Computed values

Q: What does r2SCAN+U give for Ca₄MnO₅ (R3̄m, No. 166)?
A: The ρ is 3.72 g/cm3 and the decomposition energy ΔE_d (compound minus competing phases) is 15 meV per atom.

Q: What does r2SCAN+rVV10 give for SrHgIn₃ (I4mm, No. 107)?
A: The modulus of rigidity is 21 GPa and the Young modulus is 55 GPa.

Q: What does r²SCAN give for Eu4Sb2O (I4/mmm)?
A: The bulk elastic modulus is 49 GPa.

Task: estimate the HSE06 result for Sn₅Se₄ (P2₁/c, No. 14).
Answer: computed bandgap energy 0.3 eV

Q: What does r2SCAN+rVV10 give for Ho₂GaSb₄ (P4̄m2, No. 115)?
A: The ρ is 7.97 g/cm3, the decomposition energy ΔE_d (compound minus competing phases) is 119 meV per atom and the DOS at E_F is 0.36 per eV per atom.

Q: What does the single-layer tool (HSE06, on r2SCAN+rVV10's structure) give for ordered BiTe₀.₅S₂.₅ (Cmcm, No. 63)?
A: The E_g (HSE06, freestanding monolayer) is 1.31 eV.

Task: estimate the r²SCAN result for Hf₃Re₂Ag (P4/mmm, No. 123).
Answer: computed bandgap energy 0.0 eV

Q: What does r²SCAN give for interstitial chlorine in Pd₂Si (P6̄2m, No. 189) (remark: with the framework broken)?
A: The binding energy of an extra chlorine atom to the host lattice is -2.16 eV.

Q: What does r2SCAN+rVV10 give for CoNi₇Si₈ (P1̄, No. 2)?
A: The formation energy from the elements is -0.5 eV atom⁻¹.

Task: estimate the HSE06 with spin-orbit coupling where it matters, over all directions result for Zn2SiO4-III (Pnma).
Answer: effective mass of electrons 0.40 mₑ

Task: estimate the r²SCAN result for the (100) surface of orthorhombic GdCrO₃.
Answer: H adsorption energy at an anion site -0.25 eV

Q: What does r²SCAN give for ZnSnAsP (Cc, No. 9)?
A: The ρ is 5.04 g/cm3, the decomposition energy ΔE_d (compound minus competing phases) is 2 meV per atom and the cohesion energy is 3.01 eV atom⁻¹.